cubic AlP by HSE06, on the structure from r2SCAN+rVV10, of the electrons alone, at long wavelengths → refractive index in HSE06 2.685, birefringence in HSE06 0.000 [experimental value: refractive index 3 (zincblende, 298 K)]
C₂N₂O₂Zn (space group C2/m, no. 12) by HSE06, on the structure from r2SCAN+rVV10, of the electrons alone, at long wavelengths → refractive index in HSE06 1.682, birefringence in HSE06 0.446
Be₂N₂Sr (space group I4/mcm, no. 140) by HSE06, on the structure from r2SCAN, of the electrons alone, at long wavelengths → refractive index in HSE06 2.118, birefringence in HSE06 0.015